At the DFT-PBE level, tetragonal ordered Sc0.5Al0.5N (P4/mmm, tetragonal) (-2% biaxial strain in the (110) plane) shows a calculated smallest direct gap of 0.631 eV.